DFT results

- ordered PbSe0.2Te0.8 (#160): DFT-HSE06 calculated smallest direct gap 1.508 eV